DFT results

HSE06@PBE gives the (001) WSBr surface (F-43m, cubic) (thickness t = 5.0 Å) a valence band maximum below the vacuum level of 4.67 eV.
GGA-PBE gives the (0001) surface of Sn (P63/mmc) (7.7 Å film, hydrogen-capped) a valence band maximum below the vacuum level of 4.73 eV.